First-principles data

NbReS₃Se (P3m1) / optB86b-vdW / magnetic moment: 0.12 μB per atom
Ti₄SnS₁₀ (C2/m) / HSE06+D3 / lattice constant a: 13.17 Å / lattice constant b: 3.446 Å / lattice constant c: 13.47 Å / density: 3.428 g/cm³ / mean distance to the nearest neighbour: 2.401 Å / β of the conventional cell: 90.01 °
Fe₂Al (P3̄m1) / r2SCAN / bulk modulus: 155 GPa
Ba10N4SeS3 (P1) / PBEsol / hole mass (harmonic mean over directions): 2.343 m_e / shear modulus (Hill average): 13.16 GPa / Young's modulus (Hill average): 34.85 GPa / Poisson's ratio (Hill average): 0.324 / longitudinal speed of sound in a polycrystal: 3.179 km/s